First-principles data

* Pd2PbBi (space group Cmc21), r2SCAN structure, axes b < a < c: r2SCAN ballistic conductance per area (across the (001) plane) 0.323 ×10¹⁵ S/m², ballistic conductance per area (across the (100) plane) 0.361 ×10¹⁵ S/m², ballistic conductance per area (across the (010) plane) 0.386 ×10¹⁵ S/m², ballistic conductance per area (across the (110) plane) 0.402 ×10¹⁵ S/m², ballistic conductance per area (across the (101) plane) 0.367 ×10¹⁵ S/m², ballistic conductance per area (across the (011) plane) 0.365 ×10¹⁵ S/m²
* titanium arsenide (space group P63/mmc, hexagonal), r2SCAN lattice parameters and atomic positions: HSE06 ballistic conductance per area (across the (0001) plane) 0.243 ×10¹⁵ S/m², ballistic conductance per area (across the (10-10) plane) 0.306 ×10¹⁵ S/m², ballistic conductance per area (across the (11-20) plane) 0.315 ×10¹⁵ S/m², ballistic conductance per area (across the (10-11) plane) 0.304 ×10¹⁵ S/m²